Compound, System, Functional, Remark, Result
a 5-layer stack of InSe in AbbA BccB CaaC AbbA BccB stacking, "sites lettered from the bottom, anions in capitals", r2SCAN+rVV10, not checked against measurements, conduction band edge at Γ with respect to the vacuum level above the slab -4.577 eV; fraction of the CBM state localized on layer 1 from the bottom 13 %; fraction of the CBM state localized on layer 2 from the bottom 22 %; fraction of the CBM state localized on layer 3 from the bottom 27 %; fraction of the CBM state localized on layer 4 from the bottom 24 %; fraction of the CBM state localized on layer 5 from the bottom 15 %
RuAl(110) with a terrace F coverage of 9.0 nm⁻², "etch step *AlF2 + *F → AlF3(g) (the Al is an adatom, and takes F from the terrace), 1.00 nm² cell", r2SCAN+rVV10, not checked against measurements; other bonds change too; r2SCAN+rVV10's magnetism here may be an artefact, reaction barrier with respect to the path's starting point 0.68 eV; reverse barrier height referenced to the adsorbed products 0.51 eV; largest cumulative energy rise from any state to a later one on the reaction and desorption pathway 2.11 eV
"h-BN-like GaN with 50% Y substitution on the cation sublattice, layers constrained to be planar", "stress-free, one quasi-random Ga24Y24N48 cell", HSE06 on r2SCAN+rVV10 geometries, not checked against measurements, "E_VBM − E_VBM(wurtzite), aligned at the anions 0.57 eV; conduction band minimum relative to that of the wurtzite phase, anion-aligned -0.16 eV"
the reaction CH3OH* → CH3O* + H* on Ru(0001) precovered with 1.9 (EtCp) per nm², 1.59 nm² cell, r2SCAN+rVV10//rev-vdW-DF2, not checked against measurements, reaction energy for separately adsorbed reactants and products -0.87 eV
Pt_6 cluster adsorbed on Ta(110), "lowest form found, unreacted with the surface", RPBE, the same calculation in r2SCAN+rVV10 missed its lab check, "island binding energy per atom with respect to well-separated adatoms (> 0 if bound) -0.08 eV; single-atom removal energy, referenced to an isolated adatom on the surface -0.06 eV; energy per atom relative to the bulk metal -1.61 eV; average binding energy per atom of the supported cluster, free-atom reference (positive = bound) 6.44 eV; energy cost of dividing into two surface-bound clusters with 4 and 2 atoms 0.05 eV; energy cost of dividing into two surface-bound clusters with 3 and 3 atoms 0.11 eV"
tetragonal (P42/nmc) ZrO2 with Si on 6.25% of the cation sites and Ce on 6.25% of the cation sites, "stress-free, one quasi-random Zr28Si2Ce2O64 cell", DFT-HSE06, "not checked against measurements; the tetragonal cell is distorted, and is tetragonal only on average", computed Eg (counting any defect levels) 4.09 eV
the reaction HCOOH* → HCOO* + H* on Mo(110) precovered with 8.9 Cl per nm², 1.12 nm² cell, RPBE//rev-vdW-DF2, "the layer rearranges into a higher form than its reference, and a lower one may exist; it binds differently on the clean surface", "change in apparent activation energy relative to the clean surface, both measured from the gas phase 1.54 eV"
D513 Ni2Al3(11-20) with one adsorbed H atom per cell, 135 Å² surface cell, LAK + Boltzmann transport, the same calculation in r2SCAN missed its lab check on pure metals, "diffusivity of surface scattering, 1 - p (0 if perfectly specular) 0.138; excess resistivity × film thickness per surface, thick-film limit, mean over current directions 4.35 μΩ cm nm; (ρ − ρ_bulk)·d per surface of a thick film, current parallel to [0001] 5.02 μΩ cm nm; (ρ − ρ_bulk)·d per surface of a thick film, current parallel to [1-100] 3.69 μΩ cm nm; diffuse scattering cross section per defect 9.3 Å²; added resistivity × thickness versus the clean surface, scaled to one defect per nm² 2.94 μΩ cm nm"